* rhombohedral As1 In6 (R-3m): PBE D_calc 5.277 g/cm^3, average distance from each atom to its closest neighbor 2.726 angstrom, lattice constant a 8.979 angstrom, c 20.66 angstrom, mean distance between the indium site and the 6 closest atoms 3.029 angstrom